With r2SCAN+rVV10//rev-vdW-DF2, we obtain for the decomposition of surface-bound CH2CHCCH to surface-bound CH2CHCC and hydrogen adatom on Ru(10-15) (remark: not checked against measurements) a ΔEr (each adsorbed species calculated separately) of -0.57 eV.
With RPBE//rev-vdW-DF2, we obtain for the reaction CH3CHO* → CH3CO* + H* on Mo(110) (remark: not checked against measurements) a ΔEr (each adsorbed species calculated separately) of -0.52 eV.
Calculations on the reaction Hf(NMe2)4 → C8H23HfN4* + H* (by C-H scission; Hf(NMe2)4 = tetrakis(dimethylamido)hafnium) at a full inhibitor layer of benzenethiol (bound by PhSH → C6H5S* + ½ H2; 5.4 per nm²), less one molecule per cell, on bare (111) face of copper (1.48 nm² periodic slab model) with optB88-vdW//r2SCAN+rVV10 (remark: not checked against measurements; a product has no bond to the surface, and might desorb; a surface atom is drawn up, over an unknown barrier; the inhibitors move aside, over an unknown barrier) yield a ΔE_rxn (separated reactants → adsorbed products) of 1.41 eV.
With optB88-vdW//rev-vdW-DF2, we obtain for the decomposition of surface-bound CH2OH to surface-bound CHOH and hydrogen adatom on Ir(211) (remark: not checked against measurements) a ΔEr (each adsorbed species calculated separately) of -0.48 eV.